Computed values

Compound & Symmetry & System & Functional & Surface energy γ [J/m2] \\
\hline
Ga4Mg7 & P-6m2, no. 187 & (10-10) face & r2SCAN & 0.80 \\